First-principles data

We ran rVV10 on In5GaP2Bi4 (C2) and found that its DOS within ~0.4 eV of EF is 0.128 states/eV per atom. When GaAl6P3As4 (C2/m) is calculated with r2SCAN, the DOS within ~0.4 eV of EF is 0.323 states/eV per atom, the polycrystalline shear modulus in the Voigt-Reuss-Hill approximation is 43.22 GPa, the modulus of elasticity (Hill average) is 112.2 GPa, the Voigt-Reuss-Hill Poisson ratio ν_VRH is 0.298, the polycrystalline longitudinal sound velocity is 5.941 km/s and the S-wave velocity of the polycrystalline material is 3.189 km/s. When Zr2Al (Amm2) is calculated with r²SCAN+D3(BJ), the DOS within ~0.4 eV of EF is 0.734 states/eV per atom. When Au2In7Sn (P1) is calculated with PBEsol (remark: doubtful), the DOS within ~0.4 eV of EF is 0.373 states/eV per atom and the mixing energy relative to AuSn4 and AuIn4 in the Ccce structure is -5.262 meV per atom. We ran r²SCAN+D3(BJ) on PtTiNb2S8 (P3m1) (+2.4% biaxial strain in the (0001) plane, other dimensions held) and found that its DOS within ~0.4 eV of EF is 0.417 states/eV per atom, its E_strain is 13.95 meV per atom and its average of the two in-plane principal stresses (tension taken as positive) is 4.537 GPa. We ran LDA on Sr2CoPdN (P4/mmm) and found that its DOS within ~0.4 eV of EF is 0.476 states/eV per atom. We ran r²SCAN+SOC on Ba2Rh4Ge2AsP (Amm2) and found that its DOS within ~0.4 eV of EF is 0.442 states/eV per atom and its mixing energy relative to BaRh2GeP and BaRh2GeAs in the I4mm structure is 1.587 meV per atom. We ran rVV10 on HfNbSe4 (P2/m) and found that its DOS within ~0.4 eV of EF is 0.488 states/eV per atom.